DFT results

| compound | symmetry | case | expt. | method | remark | result |
|---|---|---|---|---|---|---|
| delta′-SrSiO3 | P21/c | - | SrSiO3 (C2/c): formation enthalpy = -1633.9 kJ/mol (298 K) | r2SCAN+D4 | doubtful: it includes the strain energy of another functional's geometry | formation energy -3.29 eV per atom |
| Rh₈Sn | I4/mmm, tetragonal | - | - | PBEsol+DMFT | - | largest lasting moment of a d shell in the paramagnet 0.184 μB; largest instantaneous moment of a d shell 1.306 μB; mass enhancement of the quasiparticles 1.260 |
| (110) SrCaInN surface | Cmcm, orthorhombic | 10.6 Å thick film | - | PET-MAD-S 1.6 (machine-learned potential) | - | surface energy 0.91 J/m² |
| MoPt₉In₂ | P4/mmm, tetragonal | Pt-site Zn (Zn_{Pt}) (site 3 of 4), substitution level 1/18 | - | r²SCAN | - | lattice constant a 3.996 Å; lattice constant c 11.89 Å; mean distance from the doped site to its 12 nearest neighbours 2.818 Å; change in volume per atom -0.311 % |